Simulation summary

When a single gas-phase pair of neutral Cd and Cs atoms (lowest-energy electronic state found) is calculated with scalar-relativistic r2SCAN, the highest occupied orbital energy (1.4 Å apart) is -2.55 eV, the highest occupied orbital energy (1.5 Å apart) is -2.53 eV, the highest occupied orbital energy (1.6 Å apart) is -2.49 eV, the highest occupied orbital energy (1.8 Å apart) is -2.37 eV, the highest occupied orbital energy (2 Å apart) is -2.22 eV and the highest occupied orbital energy (2.2 Å apart) is -2.07 eV.
When Siᵢ in wurtzite AlN (P6₃mc) (direction-averaged, q = +4, n_def = 1e20 cm⁻³, carrier-phonon scattering not included) is calculated with HSE06 (partly with r2SCAN force constants) + T-matrix and Boltzmann transport (remark: the same calculation in r2SCAN missed its lab check on dopants that give free carriers; the defect's scattering is probably a little low; rough, as an atom is too loosely held to be harmonic), the lattice thermal conductivity at 300 K (free paths limited by boundaries to 20 nm) is 22.9 W/(m K), the lattice thermal conductivity at 300 K (free paths limited by boundaries to 100 nm) is 41.7 W/(m K) and the lattice thermal conductivity at 300 K (free paths limited by boundaries to 1000 nm) is 66.9 W/(m K).
We ran HSE06 + Boltzmann transport with a constant mean free path on Sc₃SnC (scandium tin carbide) (Pm3̄m) (r2SCAN-relaxed structure) (remark: not checked against measurements) and found that its transverse orbital magnetoresistance Δρ/ρ (averaged over three axes, with field times mean free path at 100 T nm) is 0.20 %, its transverse orbital magnetoresistance Δρ/ρ (averaged over three axes, with field times mean free path at 1000 T nm) is 13 %, its longitudinal orbital magnetoresistance Δρ/ρ (averaged over three axes, with field times mean free path at 100 T nm) is 0.036 % and its longitudinal orbital magnetoresistance Δρ/ρ (averaged over three axes, with field times mean free path at 1000 T nm) is 1.4 %.
When gaseous W(OMe)⁺ (quintet, cation of: methoxotungsten) is calculated with PBE0-D3(BJ)//ωB97X-D3(BJ), the electronic energy of the triplet relative to the quintet is 0.71 eV.
When gaseous Mg(acac)2(py) (acac: acetylacetonato, py: pyridine) is calculated with PBE0-D3(BJ), the dipole moment is 4.06 D, the HOMO energy is -6.08 eV, the calculated HOMO-LUMO gap is 4.61 eV, the zero-point energy is 832.8 kJ/mol, the standard entropy at 298 K is 671 J/(mol K) and the harmonic wavenumber of the strongest infrared band is 1666 cm-1.
We ran scalar-relativistic r2SCAN on a single gas-phase pair of neutral Kr and Ag atoms (lowest state found, a positive value means Ag is the positive end of the dipole) and found that its dipole moment (0.3 Å apart) is 4.98 D, its dipole moment (0.35 Å apart) is 1.95 D, its dipole moment (0.4 Å apart) is 0.92 D, its dipole moment (0.45 Å apart) is 1.08 D, its dipole moment (0.5 Å apart) is 1.34 D and its dipole moment (0.6 Å apart) is -0.05 D.
When the gas-phase reaction WCl5(NHMe) → WCl5 + NHMe is calculated with a collision-limit estimate on PBE0-D3(BJ) (remark: not checked against measurements; spin-orbit coupling is treated only roughly), the log10 of an upper bound on the high-pressure rate constant in s⁻¹ (200 °C) is -4.6, the log10 of an upper bound on the high-pressure rate constant in s⁻¹ (300 °C) is -0.6 and the log10 of an upper bound on the high-pressure rate constant in s⁻¹ (400 °C) is 2.2.
When Co(Si) in 4H-CSi (4H polytype, charge -2, spin 3/2, on the hexagonal site of Si, about C3v symmetry, nucleus: C with 4 Si at 1.87 to 1.90 Å, 4.77 Å from the atom with the most spin, mean of 9 alike) is calculated with hybrid DFT (HSE06), the principal ¹³C hyperfine value (smallest in size) is 1.91 MHz, the principal ¹³C hyperfine value (middle in size) is 1.93 MHz, the principal ¹³C hyperfine value (largest in size) is 3.18 MHz and the core-polarization part of the isotropic ¹³C hyperfine coupling is -0.24 MHz.
When PH₃/TiN(100), clean surface (0.86 intact molecules per nm²) is calculated with r2SCAN+rVV10 (remark: the program warned about an electronic state), the shortest bond from adsorbate P to surface Ti is 2.63 Å and the largest change in P-H bond length on adsorption is -0.002 Å.
We ran rev-vdW-DF2 on surface-bound CH₂NH₂ on (210)-oriented HfSi (silicon termination, axial lengths b < c < a) and found that its shortest bond from adsorbate C to surface Hf is 2.51 Å, its shortest bond from adsorbate N to surface Hf is 2.26 Å, its longest C-H bond length within the adsorbate is 1.10 Å, its C-N bond length within the adsorbate is 1.48 Å and its N-H bond length within the adsorbate is 1.02 Å.
When a surface Ir atom (bonded to H and 9 Ir; 1.2 Å below the adsorbate-free surface's top heavy atom) beside intact adsorbed SiH2Cl2 on (2×2) phase of fcc-site O on Ir(111) at 1/4 ML coverage (at a coverage of 0.98/nm²) is calculated with r2SCAN ΔSCF on r2SCAN+rVV10 geometries (remark: its lab check passed, but had no case like this; at best metastable, as a reacted form is lower), the core-level Ir 4f7/2 binding energy (from the Fermi level, calibrated to one measured line) is 60.33 eV, the core-level Ir 4f7/2 binding-energy shift (relative to the substrate's own line) is -0.47 eV, the initial-state part of the Ir 4f7/2 shift (relative to the substrate's own line) is -0.53 eV and the final-state (screening) part of the Ir 4f7/2 shift (relative to the substrate's own line) is 0.06 eV.
When the initial uptake of HfCl4 after the inhibitor bis(dimethylamino)dimethylsilane (100 Pa; a layer with a one-molecule gap in each cell wherever it stays) on bare Mo(110) surface relative to amorphous SiO₂ with 4.1 OH nm⁻² (10 Pa precursor partial pressure) is calculated with transition-state theory on optB88-vdW//r2SCAN+rVV10 (no better than guessing on published processes) (remark: r2SCAN+rVV10 missed its lab check on sticking probabilities; first steps on ideal surfaces, not a film's selectivity; one patch of a glass that a learned potential made; the slab has a lower form; this approach missed its lab check on selectivity; uptake on Mo(110) may be too high; uptake on SiO2 may be too high), the log10 of the uptake rate on Mo(110) over that on SiO2 (150 °C) is 0.1, the log10 of the uptake rate on Mo(110) over that on SiO2 (250 °C) is 0.5 and the log10 of the uptake rate on Mo(110) over that on SiO2 (350 °C) is 1.0.
When CH₃N(CH₂)NH₂* on Cu(111) is calculated with RPBE//rev-vdW-DF2 (remark: the same calculation in rev-vdW-DF2 missed its lab check), the formation energy (against CH4(g), NH3(g) and H2(g)) is 4.97 eV.
When an In atom (neighbours O at 2.05, 2.07, 2.11, 2.18, 2.58 and 2.58 Å; nearest metal In at 3.32 Å; 3.31 Å from the defect) at interstitial H (charge 0; as H on metal; nearest metals Zn at 1.7 Å, Zn at 2.3 Å, Ga at 2.9 Å, Ga at 3.2 Å and Ga at 3.3 Å) in amorphous In-Ga-Zn oxide (In:Ga:Zn = 3:2:1) is calculated with LAK on r2SCAN geometries (remark: a learned potential made the glass; the structure isn't a minimum in HSE06; the isotropic part lacks core polarization; this form is never the stable one in HSE06), the isotropic ¹¹⁵In hyperfine coupling is -24.7 MHz, the principal ¹¹⁵In hyperfine value (smallest in size) is -24.0 MHz, the principal ¹¹⁵In hyperfine value (middle in size) is -24.3 MHz and the principal ¹¹⁵In hyperfine value (largest in size) is -25.8 MHz.
We ran ωB97M-V//PBE0-D3(BJ) on the gas-phase reaction Cu(hfac)(CO) → Cu(hfac) + CO (hfac: hexafluoroacetylacetonato) (remark: this method missed its lab check) and found that its bond dissociation enthalpy at 298 K is 139.2 kJ/mol, its Gibbs energy of reaction at 298 K and 1 bar is 95 kJ/mol, its Gibbs energy of reaction at 500 K and 1 bar is 64 kJ/mol and its Gibbs energy of reaction at 700 K and 1 bar is 33 kJ/mol.
We ran scalar-relativistic PBE0 on a single gas-phase pair of neutral B and Ga atoms (lowest-energy electronic solution found, classical scattering integral over the repulsive part of the pair potential, energy as ECM) (remark: not checked against measurements) and found that its momentum-transfer cross section (at 100 eV) is 2.02 Å², its momentum-transfer cross section (at 300 eV) is 1.08 Å², its momentum-transfer cross section (at 1000 eV) is 0.486 Å² and its momentum-transfer cross section (at 3000 eV) is 0.193 Å².